Sr₃InO (strontium indium oxide) [#221] (with the lattice vectors of Ba₃InO) was studied in LDA, where its mean density of states in a window of roughly ±0.2 eV centred on E_F equals 0.912 states/eV per atom.
Within optB88-vdW, intermetallic Ta₂VRh [#123] is found to have a mean density of states in a window of roughly ±0.2 eV centred on E_F of 0.847 states/eV per atom and a ⟨v_F⟩ of 3.262 10⁵ m/s.
Within LDA+SOC, In₃P₂ (indium phosphide) [#166] is found to have a mean density of states in a window of roughly ±0.2 eV centred on E_F of 0.285 states/eV per atom.
PdGe [R-3m] was studied in WC, where its mean density of states in a window of roughly ±0.2 eV centred on E_F equals 0.418 states/eV per atom and its ⟨v_F⟩ equals 8.751 10⁵ m/s.